Calculated properties

optB88-vdW//rev-vdW-DF2 predicts that AlH2(N(CH3)2) adsorbed on Al-terminated θ-CuAl2(001) (remark: the same calculation in rev-vdW-DF2 missed its lab check on binding energies; some starts fell apart, so it may be short-lived) has a ΔG_ads (harmonic approximation, 200 °C, 10 Pa) of -0.90 eV, a ΔG_ads (harmonic approximation, 300 °C, 10 Pa) of -0.62 eV and a ΔG_ads (harmonic approximation, 400 °C, 10 Pa) of -0.35 eV.

r²SCAN+rVV10//rev-vdW-DF2 predicts that cyclo[CH(SiI3)CHCHCHCH] adsorbed on Ni/Si-terminated NiSi(111) (remark: the same calculation in rev-vdW-DF2 missed its lab check on binding energies) has a ΔG_ads (harmonic approximation, 200 °C, 10 Pa) of -0.79 eV, a ΔG_ads (harmonic approximation, 300 °C, 10 Pa) of -0.45 eV and a ΔG_ads (harmonic approximation, 400 °C, 10 Pa) of -0.12 eV.